First-principles data

RPBE at r2SCAN's lattice gives oxygen at a substitutional site (O_{C}) in diamond (carbon) (net charge -1, Cs with pseudo-C2v symmetry) a mean separation of the defect's oxygen atom from 2 neighbouring carbon atoms of 1.418 angstrom.